Formula & Space group & Theory & Result \\
\hline
As7In8NS32 & P-4, no. 81 & r2SCAN+rVV10 & ρ 3.47 g cm⁻³; E_hull (compound itself excluded from the hull) 157 meV per atom; cohesive energy of the solid 3.27 eV atom⁻¹ \\
GeMo31O47N & P1 & r2SCAN+U & ρ 6.62 g cm⁻³; E_hull (compound itself excluded from the hull) 21 meV per atom \\
LaNi9Ge2 (lanthanum nickel germanide) & I4_1/amd, no. 141 & r2SCAN & ρ 8.80 g cm⁻³; E_hull (compound itself excluded from the hull) 8 meV per atom; cohesive energy of the solid 4.76 eV atom⁻¹; Fermi-level density of states 0.58 per eV per atom \\
Ba2La3ZnS4 (barium lanthanum zinc sulfide) & I4/mmm, no. 139 & r2SCAN & ρ 5.01 g cm⁻³; E_hull (compound itself excluded from the hull) 103 meV per atom; cohesive energy of the solid 4.82 eV atom⁻¹; Fermi-level density of states 0.50 per eV per atom \\
La2PbSb2Te3 & P4/nmm, no. 129 & r2SCAN+rVV10 & ρ 7.29 g cm⁻³; E_hull (compound itself excluded from the hull) 21 meV per atom; cohesive energy of the solid 4.31 eV atom⁻¹; Fermi-level density of states 0.26 per eV per atom \\
BaPbO2 (barium lead oxide) & C2/c, no. 15 & r2SCAN & ρ 7.81 g cm⁻³; E_hull (compound itself excluded from the hull) 59 meV per atom; cohesive energy of the solid 4.67 eV atom⁻¹ \\
Tm5GaTe4 & C2/m & r2SCAN & ρ 8.60 g cm⁻³; E_hull (compound itself excluded from the hull) 3 meV per atom; Fermi-level density of states 0.32 per eV per atom \\
N32Si21Ti3 & P-6, no. 174 & HSE06 & ρ 3.26 g cm⁻³; E_hull (compound itself excluded from the hull) 55 meV per atom \\